| Crystal | Symmetry | Case | Method | Mean distance to the closest neighbouring atom [Å] | Distance between the top and bottom atomic planes of the slab [Å] | Minimum distance between any two atoms [Å] |
|---|---|---|---|---|---|---|
| Ga2GeSe (110) | #122 | 10.1 Å thick film | HSE06 | 2.460 | 9.061 | 2.419 |